Calculated properties

Calculations on an In atom (bonded to 6 O at 2.07 to 2.34 Å) in amorphous InGaZnO4 (defect-free, quenched sample 2) with r²SCAN (remark: such values missed their lab check, which had only other elements; a learned potential made the glass) yield an indium-115 quadrupolar coupling C_Q of 196 MHz and an asymmetry parameter η of the electric field gradient tensor of 0.45.